{"formula": "methylated amorphous SiO₂ with 2.8 × 10¹⁴ Si-CH₃/cm² and 1.4 × 10¹⁴ OH/cm² (SiOCH model)", "case": "RuO4 adsorbed on a full inhibitor layer of (dimethylamino)dimethyl(octyl)silane (bound by SiMe2(nOct)(NMe2) + H* → SiC10H23* + C2H7N; 0.7 per nm²), 1.45 nm² cell", "xc": "transition-state theory on HSE06-D3(BJ)//r2SCAN+rVV10", "remark": "not checked against measurements; one patch of a glass that a learned potential made; the slab may have a lower form; with estimated vibrations", "Arrhenius activation energy of molecular desorption at 250 °C [eV]": 0.35, "base-10 logarithm of the rate constant for desorption of the intact molecule in s⁻¹ at 150 °C": 11.2, "base-10 logarithm of the rate constant for desorption of the intact molecule in s⁻¹ at 250 °C": 12.1, "base-10 logarithm of the rate constant for desorption of the intact molecule in s⁻¹ at 350 °C": 12.6}